Calculated properties

KBa4Bi3O (I4/mcm) / DFT (r2SCAN) / shear modulus 17 GPa / Young's modulus 42 GPa
VO₂F (Cmcm) / r2SCAN+rVV10 / net moment 0.00 μB per atom
LiMg2Sc2AsS4 (C2/m), carriers: holes / HSE06 with spin-orbit coupling where it matters, averaged at 300 K, over all directions / mean hole mass in HSE06 0.45 mₑ
SrNiC₂ (P4₁), temperature: 600, bands: hse06, carriers: electrons, doping: 19 / AMSET without the carriers' screening of phonons (r2SCAN's bands fitted to HSE06's, with spin-orbit coupling) / Seebeck coefficient with 10¹⁹ electrons per cm³ at 600 K by AMSET -410 μV/K / peak power factor with electrons at 600 K by AMSET 13.5 μW/(cm K²) / peak power factor with electrons at 600 K by AMSET along the best axis 18.0 μW/(cm K²) / ratio of the best axis's peak power factor with electrons at 600 K by AMSET to the worst axis's at that doping 4.2 / peak figure of merit with electrons at 600 K for an assumed lattice 0.54